HSE06 run on N-decorated O vacancy near the interface of amorphous SiO2 on amorphous InGaZnO4, 6.4 Å into the amorphous InGaZnO4 from interface 1 (remark: one site in one model; one charge is only metastable; the glass itself may hold the carrier; the defect moves or rebonds away from this site; includes a wider rearrangement of the stack; an unsure charge correction; this method missed its lab check) finished: (+4/+3) charge transition level above the a-InGaZnO4 VBM = 2.88 eV
r2SCAN on r2SCAN+rVV10 geometries run on (0001) face of ruthenium with 25% of its hcp hollows filled by oxygen in a 2×2 superstructure, C atom (in C13H17HfO; bonded to 3 H and C; 1.7 Å above the adsorbate-free surface's top heavy atom) of reacted Hf(MeCp)2Me(OMe) (split into C13H17HfO (on O) and CH3 (on Ru)), coverage 0.57 per nm² (remark: other products may be lower) finished: Bader effective charge of carbon in the ground state = -0.05 e, C Bader charge (core-hole state, incl. hole charge) = -1.13 e, increase in the adsorbate's Bader electron population with the core hole (an overestimate of the charge transfer) = 0.39
HSE06 run on 3C-SiC in No. 216, Cu-on-Si substitution (CuSi), net spin 3 μB at charge 0 and 2 μB at charge -1 (remark: the spin is unsure; the carrier changes its orbital on the way; from an extrapolated curve; such barriers missed their lab check, and real ones can be far lower) finished: classical electron capture barrier at charge 0 from the configuration coordinate diagram = 0.33 eV, classical h⁺ capture barrier (CCD curve crossing, q_initial = -1) = 1.23 eV
HSE06 run on wurtzite AlN in P63mc, Mg on Al's site next to a vacancy of N, charge +1, spin 1/2, about Cs symmetry, nucleus: N with 4 Al at 1.85 to 1.91 Å, 1.85 Å from the atom with the most spin, mean of 2 alike finished: ¹⁴N Fermi contact hyperfine constant = 5.79 MHz, ¹⁴N anisotropic hyperfine constant b (A∥ = a + 2b) = 1.71 MHz, ¹⁴N quadrupole coupling constant e²qQ/h = 0.46 MHz, η = 0.25, N↑ − N↓ in the atom's Voronoi cell = 0.032 electrons, s contribution to the site's PAW-sphere spin magnetisation = 0.002 electrons